WSTe, sheet
functional: PBE
average nearest-neighbor distance: 2.539 angstrom
separation of the outermost nuclei along the surface normal: 3.484 angstrom
cell parameter a: 3.322 angstrom
mean W-site bond distance (CN = 6): 2.598 angstrom

K2Hg3Ge2S8 (C2), +3.38% shear deformation between [001] and [010]
functional: PBE
average nearest-neighbor distance: 2.412 angstrom
minimum distance from Ge to its nearest neighbors: 2.187 angstrom
distance from Ge to its farthest first-shell neighbor: 2.285 angstrom

PtNi2 (Immm), -3% strain along the [100] axis, no transverse cell relaxation
functional: PBEsol
average nearest-neighbor distance: 2.520 angstrom
minimum distance from Pt to its nearest neighbors: 2.545 angstrom
distance from Pt to its farthest first-shell neighbor: 2.560 angstrom

RbY2CuS4 (Cmcm), on the lattice of KY2CuS4
functional: PBEsol
average nearest-neighbor distance: 2.548 angstrom
mean Rb-site bond distance (CN = 6): 3.175 angstrom

Au3AgSn4 (R3), +1% biaxial strain in the (0001) plane, other dimensions held
functional: PBE
average nearest-neighbor distance: 2.911 angstrom
minimum distance from Ag to its nearest neighbors: 3.003 angstrom
distance from Ag to its farthest first-shell neighbor: 3.181 angstrom

Pb3GeSSe2Te, freestanding sheet, uniaxially strained by +1.5% along a shortest lattice vector, transverse dimensions unchanged
functional: PBE
average nearest-neighbor distance: 2.751 angstrom
separation of the outermost nuclei along the surface normal: 3.145 angstrom
minimum distance from Pb to its nearest neighbors: 2.791 angstrom

Nb2S3Se, sheet
functional: r2SCAN
average nearest-neighbor distance: 2.480 angstrom
separation of the outermost nuclei along the surface normal: 3.467 angstrom
cell parameter a: 3.383 angstrom
unit-cell parameter b: 11.70 angstrom
mean Nb-site bond distance (CN = 6): 2.511 angstrom

WReS4, freestanding sheet
functional: PBE
average nearest-neighbor distance: 2.401 angstrom
separation of the outermost nuclei along the surface normal: 3.265 angstrom
cell parameter a: 3.160 angstrom
unit-cell parameter b: 5.549 angstrom
mean W-site bond distance (CN = 6): 2.428 angstrom

barium dichloride (BaCl2) (Pnma), -3.6% biaxial strain in (001), no Poisson relaxation
functional: PBEsol
average nearest-neighbor distance: 3.030 angstrom
minimum distance from Ba to its nearest neighbors: 2.980 angstrom
distance from Ba to its farthest first-shell neighbor: 3.357 angstrom

NbGeSb (P4/nmm), +3% strain along the [110] axis, no transverse cell relaxation
functional: PBEsol
average nearest-neighbor distance: 2.741 angstrom
minimum distance from Ge to its nearest neighbors: 2.615 angstrom
distance from Ge to its farthest first-shell neighbor: 2.751 angstrom

LaBiAl2O6 (R32), +3.38% shear deformation between [1-100] and [0001]
functional: PBEsol
remark: doubtful: the cells may differ in a second way, such as a distortion that only some of them made, so their differences needn't come from the stated change
average nearest-neighbor distance: 1.998 angstrom

RuPt4 (I4/mmm), +1.5% biaxial strain in (001), no Poisson relaxation
functional: PBE
average nearest-neighbor distance: 2.762 angstrom
minimum distance from Pt to its nearest neighbors: 2.731 angstrom
distance from Pt to its farthest first-shell neighbor: 2.867 angstrom

MnSiSb2 (P3m1), +3% biaxial strain in the (0001) plane, other dimensions held
functional: LDA
average nearest-neighbor distance: 2.596 angstrom
minimum distance from Mn to its nearest neighbors: 2.579 angstrom
distance from Mn to its farthest first-shell neighbor: 2.604 angstrom

YGaN2 (P-4m2), +1.5% strain along the [001] axis, no transverse cell relaxation
functional: PBE
average nearest-neighbor distance: 2.102 angstrom
minimum distance from Ga to its nearest neighbors: 2.055 angstrom
distance from Ga to its farthest first-shell neighbor: 2.055 angstrom

Rb2Zn3GeAs4 (C222), +2% biaxial strain in the (001) plane, other dimensions held
functional: PBEsol
average nearest-neighbor distance: 2.744 angstrom
minimum distance from Zn to its nearest neighbors: 2.558 angstrom
distance from Zn to its farthest first-shell neighbor: 2.936 angstrom

copper monoxide (CuO) (R-3m), fixed NiO cell
functional: PBEsol
average nearest-neighbor distance: 2.060 angstrom
mean Cu-site bond distance (CN = 6): 2.060 angstrom